Within PW91, B20 PtAl in P2$_1$3 is found to have a density of states within about 0.2 eV of the Fermi level of 0.180 states/eV per atom. An atomically thin sheet of PdTa$_2$S$_4$Se$_2$ (under an in-plane biaxial strain of +2%) was studied in PBEsol, where its density of states within about 0.2 eV of the Fermi level equals 0.137 states/eV per atom. TiSnS$_2$Se$_2$ in C2/m (+1% [010] uniaxial strain) was studied in PBEsol, where its density of states within about 0.2 eV of the Fermi level equals 0.288 states/eV per atom. hafnium zirconium nitride (Hf$_4$ZrN$_5$) in R$\bar{3}$m ((010) biaxial strain, ε = +1%) was studied in AM05, where its density of states within about 0.2 eV of the Fermi level equals 0.304 states/eV per atom, its energy relative to the unstrained cell equals 4.040 meV/atom and its mean in-plane stress, positive in tension equals 5.270 GPa.